DFT results

Compound, Case, Theory, Remark, log10 of the [111̄]-direction defect diffusion coefficient in cm²/s at 300 °C
W vacancies on Si-terminated WSi₂(112) (C11b), top atoms rearranged into the most stable geometry found in the bulk-terminated surface cell, RPBE + transition-state theory with r2SCAN vibrations, the same calculation in r2SCAN missed its lab check on pure metals' adatoms; its lowest form is Si vacancy plus W vacancy plus Si adatom; a lower path may exist; may depend on the cell's size; this form of the face wouldn't be stable in equilibrium, -37.2